Computed values

BiNiF₆ (R-3), substitutional Mn impurity at the Ni site (MnNi), on 1 of 4 sublattice sites | HSEsol | largest on-site spin moment: 2.672 Bohr magnetons
Tl2RuCl2Br4 (C2/m) | hybrid DFT (HSE06) | largest on-site spin moment: 1.625 Bohr magnetons
CsRbNa₂S₂ (P4mm), neutral Na vacancy defect (VNa), cell size N_atoms = 48 | hybrid DFT (HSE06) | largest on-site spin moment: 0.203 Bohr magnetons
Rb₂ScInCl₆ (R-3), neutral interstitial H atom (Hᵢ), cell size N_atoms = 30 | hybrid DFT (HSE06) (remark: doubtful: the result may have an error that comes from the set-up or the analysis) | largest on-site spin moment: 0.149 Bohr magnetons